DFT results

We ran DFT (PBEsol) on WMo2Ni2 (I4mm) and found that its near-Fermi-level density of states (DOS, window half-width ≈ 0.2 eV) is 0.370 states/eV per atom.
We ran TASK on rhombohedral Ge3In2Te6 (#166) and found that its near-Fermi-level density of states (DOS, window half-width ≈ 0.4 eV) is 0.179 states/eV per atom.
We ran SOGGA on IrPd3 (Pm-3m) (on the lattice of IrRh3) and found that its bulk modulus K is 336 GPa.
When Hg2GeSe4 (I-42m) is calculated with PET-OMAD-S (machine-learned potential), the C44 is 19.47 GPa, the polycrystalline Poisson's ratio ν (Hill average) is 0.306, the isotropic aggregate VP is 2.500 km s⁻¹, the polycrystalline transverse sound velocity is 1.322 km s⁻¹ and the Debye temperature from elastic constants is 145.5 K.
When monoclinic BiGaS (#12) (under biaxial strain of +0.5% in the (100) plane) is calculated with HSE06+D3, the cell length a is 12.23 angstrom, the unit-cell edge length b is 3.902 angstrom, the c-axis lattice parameter is 7.562 angstrom, the density ρ is 6.147 g/cm³, the mean nearest-neighbor separation is 2.468 angstrom and the shortest bond length from Bi to its first coordination sphere is 2.691 angstrom.
We ran r2SCAN+rVV10 on rhombohedral GaAu2NiSc4 (#166) and found that its near-Fermi-level density of states (DOS, window half-width ≈ 0.2 eV) is 0.600 states/eV per atom.
We ran DFT (r2SCAN) on monoclinic In6S2Te7 (#12) and found that its average of the 6 shortest interatomic distances from the In site is 2.973 angstrom.
When Sr2CrNbO6 (C2/m) (spins alternating (110) planes) is calculated with DFT (PBEsol), the atomic volume is 12.0 Å3/atom.
When monoclinic YS2 (#14) is calculated with DFT (r2SCAN) (remark: without LO-TO splitting), the highest phonon wavenumber at q = 0 (without LO–TO splitting) is 399 cm⁻¹.
We ran vdW-DF-C09 on monoclinic VTiRb4F10 (#12) and found that its largest atomic spin magnetic moment is 2.093 μ_B.
We ran BEEF-vdW on tetragonal Nb9Ti (#123) and found that its near-Fermi-level density of states (DOS, window half-width ≈ 0.2 eV) is 1.671 states/eV per atom.
When Mn3Fe3PtCo (P4mm) is calculated with BEEF-vdW (remark: doubtful), the magnetic moment per atom is 0.70 μ_B/atom.
As measured, RhMn (Pm-3m) has a = 3.051 Å (CsCl type (B2), X-ray diffraction). We ran DFT (PBEsol) on cubic RhMn (#221) and found that its density ρ is 9.824 g/cm³, its mean nearest-neighbor separation is 2.588 angstrom, its cell length a is 2.988 angstrom and its average of the 8 shortest interatomic distances from the Mn site is 2.588 angstrom.
When orthorhombic Ni5CoFe4Mn2 (#25) (uniaxially strained by -0.5% along [010]) is calculated with hybrid DFT (HSE06), the magnetic moment per atom is 2.01 μ_B/atom.
We ran DFT (PBEsol) on NaMgBiI6 (P312) and found that its minimum optical phonon frequency ω_min at the Γ point (imaginary modes negative) is 23.21 cm⁻¹, its average ε∞ is 5.170, its zero-frequency electronic refractive index (directional average) is 2.274 and its Δn (ne − no) is -0.178.
We ran HSEsol on tetragonal Al4AuCuHf6 (#139) and found that its calculated band gap is 0.00 eV.
When Hf2Pt2S3Se5 (P3m1) (+2% uniaxial strain along [1-100]) is calculated with HSE06+D3, the calculated smallest valence-to-conduction band gap at the same k-point is 1.579 eV, the strain energy is 3.732 meV per atom and the axial stress under uniaxial loading (tensile positive) is 2.699 GPa.
When orthorhombic KAsO3 (#71) is calculated with DFT (r2SCAN), the ΔEf is -1.53 eV atom⁻¹.
We ran SevenNet-0 (machine-learned potential) on rhombohedral Sn6AuPd (#148) and found that its C44 is 9.99 GPa, its polycrystalline Poisson's ratio ν (Hill average) is 0.427, its isotropic aggregate VP is 2.857 km s⁻¹, its polycrystalline transverse sound velocity is 1.019 km s⁻¹ and its Debye temperature from elastic constants is 116.9 K.
We ran MACE-MPA-0 (machine-learned potential) on CrVAl (I4mm) and found that its atomic volume is 13.5 Å3/atom.
When orthorhombic CoTiSi (#62) (uniaxially strained by -2% along [100]) is calculated with LDA (VWN), the near-Fermi-level density of states (DOS, window half-width ≈ 0.4 eV) is 0.779 states/eV per atom.
When TaNbSn4 (I422) is calculated with DFT (r2SCAN), the atomic volume is 22.4 Å3/atom.
We ran BLYP on NaCrF6 (Fm-3m) (on the lattice of NaMoF6) and found that its spin polarization P close to the Fermi level is 100 % and its largest atomic spin magnetic moment is 0.937 μ_B.
When Hf3ZrO8 (Pm) is calculated with hybrid DFT (HSE06), the cell length a is 5.515 angstrom, the unit-cell edge length b is 3.307 angstrom, the c-axis lattice parameter is 6.444 angstrom, the density ρ is 10.66 g/cm³ and the mean nearest-neighbor separation is 2.126 angstrom.